crystal & space group & method & result \\
\hline
Nd5Sb3 & P63/mcm & r²SCAN+rVV10 & CIELAB lightness 67; CIELAB a* 6; CIELAB b* (+ yellow, − blue) -2; chroma (C*ab) 6 \\
ε-InAu3 & - & DFT (r2SCAN) & Au 5d projected DOS at the Fermi level (states/eV per Au atom) 0.092; In 5s projected DOS at the Fermi level (states/eV per In atom) 0.15; In 5p projected DOS at the Fermi level (states/eV per In atom) 0.39 \\